Calculated properties

r2SCAN meta-GGA run on Ta2Nb3P5 in C2/m finished: mean distance d_avg of the 6 nearest atoms from the P site = 2.549 Å